Calculated properties

We ran transition-state theory on rev-vdW-DF2//r2SCAN+rVV10 (no better than guessing on published processes) on the initial uptake of (ethylcyclopentadienyl)(pyrrolyl)ruthenium with no inhibitor on bare Ru(0001) vs. methylated amorphous SiO2 standing in for SiOCH, σ(Si-CH3) = 2.8 nm⁻², σ(OH) = 1.4 nm⁻² (precursor pressure at the surface 10 Pa) (remark: this method missed its lab check on sticking probabilities; first steps on ideal surfaces, not a film's selectivity; one patch of a glass that a learned potential made; the slab may have a lower form; this approach missed its lab check on selectivity; uptake on Ru(0001) may be too high) and found that its log10 of the uptake rate on Ru(0001) over that on SiOCH (150 °C) is 12.8, its log10 of the uptake rate on Ru(0001) over that on SiOCH (250 °C) is 10.5 and its log10 of the uptake rate on Ru(0001) over that on SiOCH (350 °C) is 9.0.